DFT results

DFT (PBEsol) predicts that AlNb2B6 in P6/mmm has an electronic density of states near the Fermi level (within about 0.2 eV) of 0.243 states/eV per atom.
DFT-LDA gives Ni$_3$Ag$_3$O$_4$ in No. 166 a total magnetic moment per atom of 0.10 μB per atom.
PET-OMAD-S (machine-learned potential) predicts that wurtz-stannite Ag$_2$CdSiS$_4$ has a wavenumber of the lowest-lying optical phonon at the Brillouin zone centre (negative if imaginary) of 33.76 1/cm.
r2SCAN meta-GGA predicts that CsLuGaF7 in Amm2 has a wavenumber of the lowest-lying optical phonon at the Brillouin zone centre (negative if imaginary) of -58.00 1/cm, an ε$_∞$ (isotropic average) of 2.362 and a static refractive index n(0) averaged over directions of 1.537.
rVV10 predicts that W$_3$SSe$_5$ in No. 156 (using the Zr$_3$SSe$_5$ cell parameters) (remark: without LO-TO splitting) has a maximum zone-center phonon frequency (no LO-TO splitting) of 256 1/cm.
HSE06 hybrid DFT predicts that MnCo in No. 51 ((001) biaxial strain, ε = -0.5%) (remark: without LO-TO splitting) has a maximum zone-center phonon frequency (no LO-TO splitting) of 332 1/cm.
PET-OMat-S (machine-learned potential) predicts that AlIn$_2$Se$_2$S$_2$ in No. 12 has a formation energy of -0.56 eV per atom.
vdW-DF3-opt2 gives Li$_2$AuBr in No. 225 a CBM effective mass of 0.14 m₀.
r²SCAN+rVV10 gives CdZnO$_2$ in No. 122 a cell volume per atom of 13.7 Å3/atom.
DFT (PBEsol) predicts that AgIn$_5$S$_8$ in No. 111 has a B$_0$ of 29 GPa.
PET-OMat-S (machine-learned potential) predicts that SnSiC in No. 164 has a cell volume per atom of 18.2 Å3/atom.
DFT-LDA gives KVBr$_4$Cl$_2$ in No. 119 a formation energy of -1.36 eV per atom.